Computed values

Cl6LaU (P-6); r2SCAN+U; net spin moment 0.00 μB/atom
Y2PtCu3Al4 (P-4m2); r2SCAN; lightness in the CIE L*a*b* color space 79; colour parameter a* 8; CIELAB b* 15; C*_ab 17
MgB2S4 (P21/c); r2SCAN; energy above hull (E_hull) 61 meV/atom; cohesive energy per atom 4.48 eV/atom; mass density 2.32 g/cm³
C12H22BN (P2_1); r2SCAN+rVV10; energy offset between the first and second valence bands 0.00 eV